Computed values

crystal, symmetry, case, theory, remark, result, observed
ordered Ga₀.₇₅Al₀.₂₅As, Cm, -, HSE06@PBE, -, calculated band gap Eg 1.5 eV, "Ga0.75Al0.25As (alloy, F-43m): band gap = 1.81 eV (film, 300 K, direct, reflectivity)"
Li-Ca-Ag-Cd compound Li₂Ca₄AgCd, R-3m, -, PET-MAD-S 1.6 (machine-learned potential), without LO-TO splitting, maximum zone-center phonon frequency (no LO-TO splitting) 273 cm^-1, -
LaAgTa₂O₇ (lanthanum silver tantalum oxide), I-4m2, uniaxially strained by -2% along [110], DFT-PBE, -, total energy per atom referenced to zero strain 3.069 meV per atom; uniaxial normal stress (compression negative) -3.092 GPa, -
LaAgTi2O6, P4/mmm, +2.4% biaxial strain in the (001) plane, PBEsol+U, doubtful, hole eff. mass (directional harmonic avg.) 1.592 m₀, -